Crystal & Space group & Functional & Relative volume change on filling with lithium [%] & Average Li intercalation voltage [V] & E$_{hull}$ of the Li-filled phase (that phase excluded from the hull) [meV per atom] & Number of Li atoms inserted per formula unit & Mean binding energy of lithium atoms in the host's interstices [eV] \\
\hline
tetragonal GeV$_{2}$MoO$_{10}$ & P4/n, No. 85 & r²SCAN+U & 12.1 & 2.89 & 77 & 4 & 2.89 \\